At the HSE06 ΔSCF level, a Zn atom (bonded to 4 O at 1.93 to 2.06 Å; 5.5 Å into the amorphous InGaZnO4 from the interface) in a stack of amorphous SiO2/amorphous InGaZnO4 heterostructure (remark: atoms' shifts narrowly missed their lab check; one small model of the interface) shows a Zn 2p XPS peak shift towards higher binding energy from the average position inside the amorphous InGaZnO4 of -0.14 eV. According to PBEsol ΔSCF on r2SCAN geometries, the P(Si)–v(C) center in 4H-carborundum (4H polytype, charge -1, on the C site with 4 Si at 1.89 Å and the Si site with 4 C at 1.89 to 1.90 Å, atom: P with 3 C at 1.86 to 1.88 Å, part of the defect) (remark: such values missed their lab check, which had only other elements) has a P 2p core-level binding energy shift relative to substitutional P on the Si site in charge state +1 of -2.36 eV. At the r2SCAN+rVV10 level, a single Ag adatom on one layer of pseudomorphic Ag on Ru(0001) (remark: this method missed its lab check on metal adatoms; the added element's arrangement is assumed) shows a ΔE_ads from the free atom (negative = exothermic) of -2.473 eV. According to a collision-limit estimate on CCSD(T)//PBE0-D3(BJ), the gas-phase reaction BF → B + F (remark: not checked against measurements) has a log10(k∞,max/s⁻¹) at 200 °C of -66.4, a log10(k∞,max/s⁻¹) at 300 °C of -52.0 and a log10(k∞,max/s⁻¹) at 400 °C of -41.8. According to rev-vdW-DF2//r2SCAN+rVV10, the ligand transfer F* + Hhfac → hfac* + HF, which hands hfac to a top Zn atom (originally bonded to 5 F) on ZnF2(110) (1.65 nm² cell) (remark: not checked against measurements) has an adsorption energy E_ads prior to reaction, with negative values for exothermic adsorption of -1.00 eV and a reaction energy with the surface in its lowest-energy configuration found, separated reactants to separated products of -0.26 eV. According to r2SCAN+rVV10//rev-vdW-DF2, HCOO-covered Rh(111) (periodic surface cell of 1.01 square nanometres) (remark: the slab's lower magnetic state isn't used) has an average formation energy per adsorbate at a coverage of 1.0 nm⁻², relative to gas-phase H2O, CH4 and H2 of 1.17 eV, an average formation energy per adsorbate at a coverage of 3.0 nm⁻², relative to gas-phase H2O, CH4 and H2 of 1.12 eV, an average formation energy per adsorbate at a coverage of 5.0 nm⁻², relative to gas-phase H2O, CH4 and H2 of 1.13 eV, an average formation energy per adsorbate at a coverage of 6.0 nm⁻², relative to gas-phase H2O, CH4 and H2 of 1.12 eV, an average formation energy per adsorbate at a coverage of 7.0 nm⁻², relative to gas-phase H2O, CH4 and H2 of 1.13 eV and an average formation energy per adsorbate at a coverage of 7.9 nm⁻², relative to gas-phase H2O, CH4 and H2 of 1.16 eV. At the LAK with a full core hole on r2SCAN geometries level, an O atom (of a hydroxyl; neighbours Zn at 1.97 Å (which has 5 O), In at 2.10 Å (6 O); H at 1.011 Å; 1.01 Å from the defect) at interstitial H (charge +1; as a hydroxyl; nearest metals Zn at 2.3 Å, In at 2.5 Å, Zn at 2.7 Å, Zn at 2.7 Å and Zn at 2.8 Å) in amorphous InZnO_x (In/Zn = 1/3) (remark: such values missed their lab check; a learned potential made the glass; includes a lasting rearrangement of the glass) shows an O K-edge absorption onset shift relative to the same atom without the defect of 1.36 eV and an O K-edge XANES centroid shift (same atom, with defect minus without) of 1.36 eV. At the LC-ωPBE-D3(BJ)/SMD//B3LYP-D4 level, the silicon nitride wet-etch step in which H2O cleaves the Si-N bond of the model cluster Si(NH2)2F-NHSiH3 in aqueous solution (associative reaction in pure water with 4 more waters included explicitly) (remark: this method missed its lab check; in ωB97M-V/SMD it lies below a neighboring minimum, so is no barrier from that side) shows a ΔG‡(TS2, H transfer) measured from the separated reactants at 25 °C of 51.9 kJ/mol, a ΔG(TS3, 2 H transfers) vs. separated reactants at 25 °C of 46.1 kJ/mol and a Gibbs free energy of TS5 (H transfer) relative to the separated reactants at 25 °C of 20.2 kJ/mol. At the HSE06-D3(BJ)//r2SCAN+rVV10 level, the etch step *In + *PH + HF(g) + HF(g) → *In-F + *PH-H + HF(g) (HF splitting its H-F bond over In and PH, with a second HF as the proton's relay) on InP(100)-(2×2), ending in P dimers with one H each (in-plane supercell area: 1.39 nm2) (remark: not checked against measurements) shows a pre-reaction coadsorption energy of both molecules, negative when bound of -0.95 eV, an E_rxn, isolated reactants to isolated products of -0.35 eV, an E(adsorbed products) − E(separated reactants) of -0.83 eV and a product desorption energy of 0.48 eV. At the LAK + defect scattering theory level, C(Si) in titanium disilicide [Cmcm, orthorhombic] (4c silicon site, first neighbor another silicon atom 2.38 Å away) (remark: not checked against measurements) shows a direction-averaged residual resistivity per atomic percent in the dilute limit of 5.75 μΩ cm per at.%. At the DD-PBE0 on HSE06 geometries level, the Cu(Zn)–H(i) center in zinc monoxide (charge +1, spin 1/2, about Cs symmetry, nucleus: Zn with 4 O at 1.96 to 1.98 Å, 3.37 Å from the atom with the most spin, mean of 2 alike) (remark: the isotropic part lacks core polarization) shows an isotropic hyperfine coupling constant of ⁶⁷Zn of -1.70 MHz and an axial hyperfine parameter b(⁶⁷Zn) (where A∥ = a + 2b) of 0.24 MHz. According to HSE06 on r2SCAN geometries, sulfur-doped InAs (F-43m) with a dopant concentration of 5.6×10²⁰ atoms/cm³ (3.12% of the arsenic replaced) (periodic dopant array, charge state q = 0, cell fixed to the undoped r2SCAN+rVV10 lattice, no SOC) (remark: not checked against measurements; the sampled k-points may miss some valleys) has an electron Fermi energy (EF − Ec) with the donors replaced by host atoms and their electrons compensated by jellium of 1.378 eV. At the ωB97M-V//r2SCAN+rVV10 level, the reaction O-H* + Ge2H6 → O-GeH3* + GeH4 on amorphous SiO2 with 4.1 OH/nm² (1.45 nm² periodic slab model) (remark: not checked against measurements; one patch of a glass that a learned potential made; the slab has a lower form) shows a ΔE_rxn (separated reactants → adsorbed products) of -0.52 eV, a ΔE, separated reactants → separated products of -0.17 eV and a desorption energy of the gaseous by-product of 0.35 eV. According to PBEsol, anatase TiO2 with 2 Y for Ti and 1 W for Ti in 8 formula units (lowest arrangement found, stress-free, space group P1, the ideal anatase cell's axes a ≤ b) (remark: the same calculation in PBEsol on the r2SCAN+rVV10 structure missed its lab check; the anatase cell is partly reconstructed) has an electronic contribution to the permittivity along a of 5.45, an optical dielectric constant along the b axis of 5.66 and a c-axis electronic dielectric constant of 5.00. At the optB88-vdW//r2SCAN+rVV10 level, the reaction Ru(EtCp)2 → Ru(EtCp)* + EtCp* (Ru(EtCp)2 = bis(ethylcyclopentadienyl)ruthenium) on amorphous HfO2 with 6.7 OH per nm² (1.19 nm² cell) (remark: not checked against measurements; one patch of a glass that a learned potential made) shows a ΔE_rxn (separated reactants → adsorbed products) of 1.39 eV. According to RPBE + defect scattering theory, Va(V) in vanadium disilicide [P6222, hexagonal] (remark: not checked against measurements; only the initial slope, as a whole at.% may add far less) has a direction-averaged residual resistivity per atomic percent in the dilute limit of 65.7 μΩ cm per at.%. According to HSE06, TiRuP [P-62m, hexagonal] (structure optimized with r2SCAN) has a G/A (ballistic) across (0001) of 0.455 ×10¹⁵ S/m², a G/A (ballistic) across (10-10) of 0.293 ×10¹⁵ S/m², a G/A (ballistic) across (11-20) of 0.286 ×10¹⁵ S/m² and a G/A (ballistic) across (10-11) of 0.430 ×10¹⁵ S/m². According to HSE06, Pt on Al's site in CuAu-ordered GaAlAs2 [P-4m2] (an ordered alloy, with the pure elements as reservoirs) (remark: a hybrid suits this metal reservoir poorly; not checked against measurements) has a ΔHf (EF = E_VBM + Eg/2) of 2.31 eV, a thermodynamically stable charge state at EF = E_VBM + Eg/2 of -1 e, an E_form at the VBM (q = +1) of 2.02 eV, an E_form at the VBM (q = 0) of 2.40 eV, an E_form at the VBM (q = -1) of 3.23 eV and an E_form at the VBM (q = -2) of 4.76 eV. At the G0W0@r2SCAN + r2SCAN+rVV10 relaxation energies level, Hf(Ge) in orthorhombic germanium(II) selenide (remark: spin-orbit coupling matters here, and is left out; less sure for a partly filled d or f shell; not converged with the cell's size; not checked against measurements) shows a charge-state transition level (+2/+1) referenced to the VBM of 0.86 eV. According to r2SCAN+rVV10, a surface O atom (bonded to H and Al, and to Ti of the adsorbate; donating 2 H bonds to O; 0.2 Å above the adsorbate-free surface's top heavy atom) beside intact adsorbed TiF4 on α-Al2O3 (0001) (hydroxylated, bridging OH: 15.3 nm⁻²) (adsorbed at a surface density of 0.73 × 10¹⁴ per cm²) has a d(O–H) of 1.00 Å, a d(O–Al) of 1.94 Å, a d(O–Ti_ads) of 1.96 Å and a d_min(H···O) as H-bond donor of 1.81 Å. At the HSE06 (relaxed in HSE06) level, an O vacancy in amorphous In-Ga-Zn oxide (In:Ga:Zn = 3:2:1) (174-atom sample no. 2, Fermi level at the conduction band minimum, against ½O2) (remark: a learned potential made the glass; not checked against measurements) shows a formation energy at the most stable site in charge state 0 of 1.52 eV. According to HSE06 on r2SCAN geometries, Ag interstitial migration in tantalum(III) nitride [P-6m2, hexagonal] (remark: not checked against measurements; a lower, disordered structure isn't counted; a hybrid on so coarse a k-mesh is unreliable in a metal) has a migration barrier within the (001) plane of 1.76 eV. According to r2SCAN+rVV10, XeF2 on Si0.5Ge0.5(100) with mixed Si–Ge dimers, OH on the Si end and H on the Ge end, on alternate sides of the row (coverage 0.82 per nm², reacted: split into Xe (unbound), F (on Ge) and F (on Si), 2 Xe-F bonds opened) (remark: not checked against measurements; one random arrangement of the alloy; other products may be lower) has an E_ads for reactive adsorption from the gas phase (negative if exothermic) of -6.48 eV. At the r2SCAN+rVV10 level, the reaction B-C + NH3 → B-NH2 + H-C of one molecule with one B-C bond in amorphous SiBCN with 8% H (modelled as Si28B24N54C8H10) (at one 1.72 Å bond picked for a low transition state, with the attacked B bonded to 1 N and 2 C, and the leaving C to 4 B at angles of 87°, 109° and 119° to the bond) (remark: not checked against measurements; the glass is a bond-switching model; this glass's gap and easiest reactions may be those of defects) shows a pre-reactive complex energy relative to the separated reactants (free molecule and empty glass) of -1.33 eV.